Within HSE06, LaFeSi₃ (space group I4mm, No. 107) (-1.5% axial strain in the [110] direction) is found to have a calculated E_gap of 0.00 eV.